First-principles data

[DFT (PBE)] ordered TiTa0.5Nb1.5N3 (Cm, No. 8), +2.4% biaxial strain in the (100) plane: V/N = 10.8 Å^3/atom